{"formula": "bare TiN(100) vs. amorphous SiO2 (4.1 OH nm⁻²)", "case": "initial uptake of tricarbonyl(trimethylenemethane)ruthenium after the inhibitor pivalic acid (100 Pa; a full layer wherever it stays), precursor partial pressure 10 Pa", "xc": "transition-state theory on r2SCAN+rVV10 (no better than guessing on published processes)", "remark": "this method missed its lab check on sticking probabilities; first steps on ideal surfaces, not a film's selectivity; one patch of a glass that a learned potential made; the reference surface relaxed to a lower form; the slab has a lower form; this approach missed its lab check on selectivity; uptake on SiO2 may be too high; uptake on TiN(100) may be too low", "base-10 logarithm of the TiN(100)-to-SiO2 uptake rate ratio at 150 °C": -46.8, "base-10 logarithm of the TiN(100)-to-SiO2 uptake rate ratio at 250 °C": -38.0}